Computed values

crystal & space group & functional & result \\
\hline
C₁₁H₆As₂Fe₃O₉ & Cmc2₁, orthorhombic & r2SCAN+rVV10 & electrons per atom (filled shells, Fe 3d) 6.9; band centre from the valence band top (filled shells, Fe 3d) -1.83 eV; electrons per atom (filled shells, H 1s) 0.6; band centre from the valence band top (filled shells, H 1s) -5.27 eV; electrons per atom (filled shells, C 2p) 2.4; band centre from the valence band top (filled shells, C 2p) -5.59 eV \\
TiNb₆Rh₂ & C2/m, monoclinic & DFT-r2SCAN & elastic constant (C11) 298 GPa; elastic constant (C12) 146 GPa; elastic constant (C13) 131 GPa; elastic constant (C22) 283 GPa; elastic constant (C23) 151 GPa; elastic constant (C33) 310 GPa \\